LuAcS₃ (Cmcm)
functional: r2SCAN+rVV10
formation enthalpy: -2.49 eV/atom

Ta₅Nb₇ (Cmmm)
functional: DFT (r2SCAN)
formation enthalpy: 0.00 eV/atom

Ca7BiCu16O32 (P-4)
functional: r2SCAN+U
formation enthalpy: -1.41 eV/atom

Ba₁₀Ag₉Te₁₅ (Cm)
functional: DFT (r2SCAN)
formation enthalpy: -1.26 eV/atom

PbHf₂O₅ (P2₁/c)
functional: DFT (r2SCAN)
formation enthalpy: -3.13 eV/atom

Hf₂TiO₆ (P2₁/c)
functional: DFT (r2SCAN)
formation enthalpy: -3.61 eV/atom

Ra2ScPaO6 (Fm-3m)
functional: DFT (r2SCAN)
formation enthalpy: -3.60 eV/atom

Hf₆Be₂PbSi₄Te₂ (Cmmm)
functional: r2SCAN+rVV10
formation enthalpy: -0.73 eV/atom

ScSnS₂Br (Pnma)
functional: r2SCAN+rVV10
formation enthalpy: -1.49 eV/atom

CoNi₂Si₆ (Immm)
functional: DFT (r2SCAN)
formation enthalpy: -0.41 eV/atom

GaBP₂ (I4̄2d)
functional: r2SCAN+rVV10
formation enthalpy: -0.38 eV/atom

Ba3SnGe3Se (Fmm2)
functional: DFT (r2SCAN)
formation enthalpy: -1.08 eV/atom

SrIn2O4 (Pnma)
functional: DFT (r2SCAN)
formation enthalpy: -2.24 eV/atom

LiCu₃HfTeS₃ (R3m)
functional: hybrid DFT (HSE06)
formation enthalpy: -0.89 eV/atom

Ba₂In₂Ta₂O₉ (P3̄m1)
functional: DFT (r2SCAN)
formation enthalpy: -2.76 eV/atom

MgZnHfO₄ (P4₁22)
functional: DFT (r2SCAN)
formation enthalpy: -2.90 eV/atom